Calculated properties

Crystal & Case & Theory & Remark & Quadrupole coupling C_Q of ¹⁷O [MHz] & Field-gradient asymmetry η \\
\hline
InGaZnO4 (amorphous, low density, 5.53 g/cm³) & O atom (neighbours Ga at 1.83 Å (which has 4 O), In at 2.03 Å (6 O), In at 2.13 Å (5 O); 3.92 Å from the defect) at interstitial H (charge -1; as H on metal; nearest metals Ga at 1.5 Å, Ga at 2.5 Å, Ga at 2.6 Å, Zn at 3.2 Å and Ga at 3.4 Å) & LAK on r2SCAN geometries & such values missed their lab check; a learned potential made the glass; usually not the lowest form at this charge; includes a lasting rearrangement of the glass & 4.01 & 0.47 \\